| Crystal | Space group | Case | Theory | Result |
|---|---|---|---|---|
| GaAs | F-43m | ordered P-for-As substitution (1 per 4 As sites), cell formula Ga4As3P, SG P-43m, charge 0, tensile axis [111], other σij = 0 | r2SCAN meta-GGA | strain energy at 1% tensile strain 1.0 meV/atom; strain energy at 2.5% tensile strain 6.3 meV/atom; strain energy at 5% tensile strain 24.3 meV/atom; strain energy at 7.5% tensile strain 52.3 meV/atom; strain energy at 10% tensile strain 88.7 meV/atom; strain energy at 12.5% tensile strain 131.0 meV/atom |
| SiC | F-43m | in shear on (111) along [11-2], other stresses relaxed | r2SCAN meta-GGA | E_strain at shear strain γ = 42% 594.5 meV/atom; E_strain at shear strain γ = 45.5% 668.9 meV/atom; E_strain at shear strain γ = 49% 741.9 meV/atom; E_strain at shear strain γ = 52.5% 809.6 meV/atom |